HSE06+D3(BJ)//r2SCAN+rVV10 run on Ta_2 adsorbed on pristine β-Si₃N₄(0001), best structure from the search, no reaction with the substrate (remark: the same calculation in r2SCAN+rVV10 missed its lab check; the surface is metastable, as it has a lower form; the flat form isn't level) finished: cohesive energy per atom of the adsorbed cluster, including its bonding to the surface, vs. free atoms (positive = bound) = 7.66 eV
r2SCAN+rVV10 run on Ag(111) slab, initially bare, with O surface coverage of 6.9 atoms per square nanometre, reaction H2O(g) → O(surface) + H2(g), cell area 0.86 nm² (remark: this method missed its lab check; a rebuilt layer, which a real surface needn't reach) finished: mean reaction energy between zero coverage and this coverage = 1.89 eV
r2SCAN run on Rh interstitial in a-TiSi₂O₆, charge state +3, ground-state site in each structural model, averaged over models (remark: this method missed its lab check; a learned potential made the glass) finished: d_min(Rh–X), X = any neighbouring atom = 1.95 angstrom
r2SCAN+rVV10 run on asymmetric-dimer Si₀.₅Ge₀.₅(100)-p(2×2) dosed from the pristine state to 4.9 adsorbed Cl per nm², cell area 1.23 nm² (remark: one random arrangement of the alloy; this method missed its lab check on level shifts) finished: valence band edge of the top half of the slab, referenced to the vacuum level = -6.06 eV, E_LUMO − E_vac for the upper half of the slab = -5.44 eV
r2SCAN+rVV10 with PBEsol's Born charges and ε∞ run on Zr-site-substituted BaZrO₃ in the perovskite structure (6 Sn per 8 f.u.), one stress-free quasi-random supercell, space group: P4/mmm, pseudocubic axes: a ≤ b ≤ c, single domain, temperature: 0 K, strain: fixed (remark: not checked against measurements) finished: c-axis relative permittivity between −1 and +1 MV/cm = 22.3, induced polarization along c at 1 MV/cm = 1.88 μC/cm2, stored energy density U under an electric field of 1 MV/cm along c = 0.94 J/cm³
PBEsol on r2SCAN geometries run on ScAl in Pm-3m, Si migration by the vacancy mechanism, on Al's site, paired with a vacancy of Al (remark: not checked against measurements; the whole cell distorts, so it may depend on the cell's size; an upper bound; activation energies built on it missed their lab check) finished: migration barrier in all three dimensions = 2.66 eV, highest saddle-point energy for solute jumps, relative to the most stable solute–vacancy pair = 2.31 eV
r2SCAN+rVV10 run on hydroxylated α-cristobalite SiO₂(101) (single silanols, 4.9 OH/nm²), band of the O-H stretch of hydrogen-bonded OH bonded to Si (2 modes per cell) at the reacting site before the step Hf-O-H* + AlMe3 → Hf-O-AlMe2* + CH4 (earlier: HfCl4 binds at O-H and loses Cl as HCl, then H2O replaces the grafted group's Cl with OH, releasing HCl (three times)), simulation cell of 1.6 nm² (remark: such values missed their lab check in r2SCAN+rVV10) finished: harmonic wavenumber of the lowest mode in the band = 3330 cm⁻¹, maximum harmonic wavenumber among the band's modes = 3359 cm⁻¹, harmonic frequency (E ⊥ surface) = 3355 cm⁻¹, ω_harm (E ∥ surface) = 3336 cm⁻¹
HSE06 ΔSCF on r2SCAN geometries run on ZrSiO₄ (zirconium silicate) in I4₁/amd, F-La pair (FO–LaZr), charge 0, atom: F with 1 Si at 1.65 Å, 1 La at 2.41 Å and 1 Zr at 2.46 Å, part of the defect (remark: such values missed their lab check, which had only other elements) finished: F 1s binding energy minus that of fluorine substituting for oxygen in charge state +1 = -0.33 eV